Computed values

At the r2SCAN molecular dynamics level, the recoil ejection of O from the surface of TiN (100) (bare starting surface, added oxygen coverage 5.6 nm⁻²) (outermost O atom with 2 O-Ti bonds to the surface, recoil along the outward surface normal, 0.71 nm² cell, 0 K) (remark: not checked against measurements) shows an estimated residual outward kinetic energy of O after escape, for a recoil energy of 9.942 eV of 0.38 eV and an estimated residual outward kinetic energy of O after escape, for a recoil energy of 12.37 eV of 3.05 eV.